r2SCAN predicts that hexagonal TmAuIn (P6̄2m) has an interband ε2 (3 eV) of 17 and an interband ε2 (5 eV) of 5.6.